1. Sn2Ge3C (P3m1, #156): MGGAC calculated band gap Eg 0.0 eV
2. Hf4S7Se (Cm), sheet, 1 layer: HSE06+D3(BJ) calculated band gap Eg 1.9 eV
3. MgCd4S3TeSe (Cm, #8): DFT-HSE06 calculated band gap Eg 1.8 eV
4. AuFeSb4 (P21/c, #14), (010) surface, 9.6 Å thick film: DFT-r2SCAN calculated band gap Eg 0.0 eV
5. ScO (R-3m): DFT-PBEsol calculated band gap Eg 0.0 eV
6. SrPO3F (P21/c, #14), (001) surface, 3.4 Å thick film: HSEsol calculated band gap Eg 6.3 eV
7. Zn2YGe2 (Cmcm, #63), (110) surface, 7.8 Å thick film: DFT-r2SCAN calculated band gap Eg 0.0 eV
8. Li2Cs2SeS (P-1, #2): DFT-r2SCAN calculated band gap Eg 2.5 eV
9. Ta2BSe2 (R-3m), sheet, 2 layers: r²SCAN+D3(BJ) calculated band gap Eg 0.0 eV
10. Sc2InN3 (I4/mmm): GW (G0W0 from HSE06) calculated band gap Eg 1.6 eV
11. CaLa4Ag5 (P4/mmm), (110) surface, 5.2 Å film: HISS calculated band gap Eg 0.0 eV
12. Pb5SSe4 (Immm): HSE12 calculated band gap Eg 0.9 eV
13. ZnHgMg2Se4 (Cm, #8): r²SCAN50 calculated band gap Eg 3.8 eV
14. Ni7Pd5, slab model of the (100) surface, ~12 Å thick ({10-12} of the parent hexagonal lattice), outermost Pd replaced by Fe: DFT-HSE06 calculated band gap Eg 0.0 eV
15. Ir5Ti6 (Cmmm, #65), (010) surface, 19.0 Å thick film: DFT-HSE06 calculated band gap Eg 0.0 eV
16. PtRh2Ru (I-4m2, #119): r²SCAN+SOC calculated band gap Eg 0.0 eV